DFT results

compound & case & theory & remark & result \\
\hline
bare, unpassivated amorphous InGaZnO$_{4}$ & Zn atom (in C2H5Zn; bonded to C, and to 2 O of the surface) of reacted ZnEt2 (split into C2H5Zn (on O) and C2H5 (on In)), coverage 0.86 per nm² & HSE06 ΔSCF on r²SCAN+rVV10 geometries & not checked against measurements; one small patch, and a learned potential made the glass; other products may be lower & core-level Zn 2p3/2 binding-energy shift (relative to Zn bonded to 2 C in gaseous ZnEt2) -1.15 eV \\
hydroxylated wurtzite ZnO(0001), with 5.6 bridging OH per nm² & surface Zn atom (bonded to 4 O, and to O of the adsorbate; 1.1 Å below the adsorbate-free surface's top heavy atom) beside intact adsorbed MoO2Cl2, coverage 0.92 per nm² & PBEsol ΔSCF on r²SCAN+rVV10 geometries & its lab check passed, but had no case like this; the slab has an unscreened polarization field; partly dissociated, with a bond stretched by over 18%; the slab's own field lowers the top's lines by roughly 0.2 eV against the substrate's; a bond of the surface opens & ΔE$_{B}$(Zn 2p3/2) relative to the substrate line 0.04 eV \\